{"formula": "adsorbate-free W(100)", "case": "one impact of a neutral 15 eV He atom, incident along the normal, on a line that passes 0.70 Å from W at the top and 1.57 Å from W 1.5 Å below the top, slab at 0 K, at the moment of the greatest force on the projectile", "xc": "r2SCAN+rVV10 on r2SCAN geometries", "remark": "not checked against measurements; one trajectory, not a mean", "potential energy change ΔE_pot from the resting slab and far-off projectile [eV]": 10.03}
{"formula": "adsorbate-free Pt(111)", "case": "one impact of a neutral 14.3 eV Xe atom, incident at 45° from the normal, on a line that passes 0.94 Å from Pt at the top and 1.90 Å from Pt at the top, slab at 0 K, at the moment of the greatest force on the projectile", "xc": "DFT-r2SCAN", "remark": "not checked against measurements; one trajectory, not a mean", "potential energy change ΔE_pot from the resting slab and far-off projectile [eV]": 5.11}
{"formula": "initially bare Si(100), with buckled dimers (p(2×2)), after adding 10.2 Cl per nm²", "case": "one impact of a neutral 25 eV Ar atom, incident along the normal, aimed at a point 0.1 Å from the highest Si atom, on a line that passes 1.85 Å from Cl 1.0 Å above the top and 0.10 Å from Si at the top, slab at 0 K, at the moment of the greatest force on the projectile", "xc": "PBEsol on r2SCAN geometries", "remark": "not checked against measurements; one trajectory, not a mean", "potential energy change ΔE_pot from the resting slab and far-off projectile [eV]": 14.39}
{"formula": "single layer of MoS2", "case": "one impact of a neutral 5 eV H atom, incident along the normal, aimed at a point 0.1 Å from the highest Mo atom, on a line that passes 1.77 Å from S at the top and 1.80 Å from S at the top, slab at 0 K, at the moment of the greatest force on the projectile", "xc": "DFT-r2SCAN", "remark": "not checked against measurements; one trajectory, not a mean", "potential energy change ΔE_pot from the resting slab and far-off projectile [eV]": 4.93}
{"formula": "adsorbate-free Mo(110)", "case": "one impact of a neutral 15 eV Ar atom, incident along the normal, aimed at a point 0.1 Å from the highest Mo atom, on a line that passes 0.10 Å from Mo at the top and 1.47 Å from Mo 2.1 Å below the top, slab at 0 K, at the moment of the greatest force on the projectile", "xc": "RPBE on r2SCAN geometries", "remark": "not checked against measurements; one trajectory, not a mean", "potential energy change ΔE_pot from the resting slab and far-off projectile [eV]": 11.94}
{"formula": "bare m-HfO2(-111) surface", "case": "one impact of a neutral 5 eV O atom, incident along the normal, on a line that passes 0.80 Å from O 1.2 Å below the top and 1.59 Å from Hf 1.2 Å below the top, slab at 0 K, at the moment of the greatest force on the projectile", "xc": "DFT-r2SCAN", "remark": "not checked against measurements; one trajectory, not a mean", "potential energy change ΔE_pot from the resting slab and far-off projectile [eV]": 2.69}
{"formula": "graphite(0001)", "case": "one impact of a neutral 14 eV Ar atom, incident at 45° from the normal, on a line that passes 1.90 Å from C at the top and 0.92 Å from C at the top, slab at 0 K, at the moment of the greatest force on the projectile", "xc": "r2SCAN+rVV10 on r2SCAN geometries", "remark": "not checked against measurements; one trajectory, not a mean", "potential energy change ΔE_pot from the resting slab and far-off projectile [eV]": 4.48}
{"formula": "restructured a-Si3N4 with NH2 and NH", "case": "one impact of a neutral 25 eV Ar atom, incident along the normal, aimed at a point 0.1 Å from the highest Si atom, on a line that passes 0.60 Å from H 0.7 Å above the top and 0.66 Å from N at the top, slab at 0 K, at the moment of the greatest force on the projectile", "xc": "PBEsol on r2SCAN geometries", "remark": "not checked against measurements; one trajectory, not a mean; a learned potential made the glass", "potential energy change ΔE_pot from the resting slab and far-off projectile [eV]": 7.15}
{"formula": "adsorbate-free Ru(0001)", "case": "one impact of a neutral 15 eV Ar atom, incident along the normal, aimed at a point 0.1 Å from the highest Ru atom, on a line that passes 0.10 Å from Ru at the top and 1.48 Å from Ru 2.0 Å below the top, slab at 0 K, at the moment of the greatest force on the projectile", "xc": "r2SCAN+rVV10 on r2SCAN geometries", "remark": "not checked against measurements; one trajectory, not a mean", "potential energy change ΔE_pot from the resting slab and far-off projectile [eV]": 11.24}